compound; space group; case; method; remark; specific surface energy [J m⁻²]
TiNiP; #62; (001) surface, 3.4 Å thin film; SevenNet-l3i5 (machine-learned potential); -; 1.96
Y4SnTe4; #12; (010) surface, 4.3 Å thin film; r2SCAN meta-GGA; -; 0.67
In2GaN3; #164; (10-10) surface, 11.0 Å thin film; optB86b-vdW; doubtful: it includes the strain energy of another functional's geometry; 2.03
ZnSnPSb; #9; (010) surface, 12.7 Å thin film; r2SCAN meta-GGA; -; 0.62
LiYS2; #141; (100) surface, 10.8 Å thin film; WC; doubtful: it includes the strain energy of another functional's geometry; 0.58
CdZnO2; #33; (100) surface, 8.8 Å thin film; vdW-DF-cx; doubtful: it includes the strain energy of another functional's geometry; 1.14
Mg3ZnAl; #12; (001) surface, 8.3 Å thin film; r2SCAN meta-GGA; -; 0.83
Al2SiTe; #122; (110) surface, 6.3 Å thin film; HISS; doubtful: it includes the strain energy of another functional's geometry; 0.81
Na2TlPS4; #121; (100) surface, 10.6 Å thin film; DFT (PBEsol); -; 0.27
Ca3Pd2Au7; #12; (100) surface, 13.5 Å thin film; MS0; doubtful: it includes the strain energy of another functional's geometry; 1.03
Pd5S2; #15; (001) surface, 10.7 Å thin film; DFT (PBEsol); -; 0.88
OsBiSe; #14; (010) surface, 12.8 Å thin film; PET-OMat-S (machine-learned potential); -; 0.74